First-principles data

Fe$_{3}$Ir in Immm by r²SCAN → absorption cross section per particle volume (C$_{abs}$/V) for a small sphere immersed in water, 400 to 700 nm 13 μm²/μm³, absorption cross section per particle volume (C$_{abs}$/V) for a small sphere immersed in water, 700 to 1350 nm 4.8 μm²/μm³